Simulation summary

## Ag5Al2 (space group R-3m)
DFT (PBEsol) results
K_0: 112 GPa

## MgZrN2 (space group R-3m)
DFT (r2SCAN) results
K_0: 191 GPa

## ordered In0.5Al0.5P0.25Sb0.25As0.5 (space group Cmm2)
DFT (PBEsol) results
K_0: 62 GPa

## MnZrS3 (space group P21/m)
MACE-MPA-0 (machine-learned potential) results
K_0: 82 GPa

## Sc4PdNi3 (space group R-3m)
PET-OMat-S (machine-learned potential) results
K_0: 106 GPa

## FeCoPd2AsP (space group I212121)
DFT (PBEsol) results
K_0: 195 GPa

## CoPdNi (space group C2/m)
DFT (PBEsol) results
K_0: 217 GPa

## CaNiSi2 (space group Cmcm)
SevenNet-l3i5 (machine-learned potential) results
K_0: 90 GPa

## Hg2SiS4 (space group I-42m)
PET-OMat-S (machine-learned potential) results
K_0: 31 GPa

## AgCu6 (space group Immm)
PET-OMat-S (machine-learned potential) results
K_0: 130 GPa

## YScAg4 (space group P4/mmm)
DFT (PBEsol) results
K_0: 96 GPa

## TiPdIn (space group P-62m)
hybrid DFT (HSE06) results
K_0: 135 GPa

## MgPd7Sb2As2 (space group C2/m)
PET-MAD-S 1.6 (machine-learned potential) results
K_0: 102 GPa

## LiAgCuTaTe4 (space group P222)
DFT (PBEsol) results
K_0: 17 GPa

## Cu3TaNbO8 (space group P1)
DFT (PBEsol) results
remark: not the ground state
K_0: 114 GPa

## SnGe3RuP4 (space group P1)
PET-OMat-S (machine-learned potential) results
K_0: 89 GPa

## Ba4CaTa3O12 (space group Im-3m)
MACE-MPA-0 (machine-learned potential) results
K_0: 130 GPa

## Cs3Rb2CuSb2 (space group R-3m)
DFT (r2SCAN) results
K_0: 15 GPa

## Sc3PtNi2 (space group P4/mmm)
DFT (PBEsol) results
K_0: 129 GPa

## CaZrO3 (space group Cmcm)
rigid-ion Morse (force field) results
K_0: 157 GPa
expt.: CaZrO3 (GdFeO3-type perovskite, Pnma): bulk modulus = 154 GPa (isothermal, from high-pressure compression)

## ZnInGaSnN4 (space group Pm)
GAM results
K_0: 117 GPa

## CsRbMnI6 (space group F-43m)
PET-OMat-S (machine-learned potential) results
K_0: 11 GPa

## V4C3Si (space group P63/mmc)
DFT (PBEsol) results
K_0: 257 GPa

## BiAsSe3 (space group R3m)
vdW-DF-C09 results
K_0: 43 GPa

## Mn5Co (space group Cmmm)
SevenNet-l3i5 (machine-learned potential) results
K_0: 308 GPa

## HfZr2O (space group C2)
MACE-MPA-0 (machine-learned potential) results
K_0: 156 GPa

## MnCo4Ni8 (space group C2/m)
DFT (PBEsol) results
K_0: 210 GPa

## Ba2LaRh (space group P4/nmm)
DFT (PBEsol) results
K_0: 20 GPa

## Fe6CoPt (space group P4/mmm)
PET-OMat-S (machine-learned potential) results
K_0: 166 GPa

## FeZn2 (space group Cmcm)
DFT (PBEsol) results
K_0: 128 GPa

## Hf3TaS2Se6 (space group P2/m)
r²SCAN+D3(BJ) results
K_0: 37 GPa

## MgYGe (space group I4/mmm)
PET-OMAD-S (machine-learned potential) results
K_0: 66 GPa